compound & case & method & remark & result \\
\hline
gaseous MnOF2 & name: difluorooxomanganese & binary-encounter-Bethe (BEB) theory on G0W0 levels//ωB97X-D3(BJ) & not checked against measurements & electron-impact ionization rate constant (Maxwellian EEDF, Te = 2 eV) 3.3e-17 m³/s; electron-impact ionization rate constant (Maxwellian EEDF, Te = 3 eV) 4.6e-16 m³/s; electron-impact ionization rate constant (Maxwellian EEDF, Te = 5 eV) 4.6e-15 m³/s; electron-impact ionization rate constant (Maxwellian EEDF, Te = 10 eV) 3.2e-14 m³/s \\
gas-phase reaction InHCl2 + H2 → InH2Cl + HCl & - & PW6B95-D3(BJ)//ωB97X-D3(BJ) & - & reaction enthalpy ΔHr (298 K) 98.4 kJ/mol \\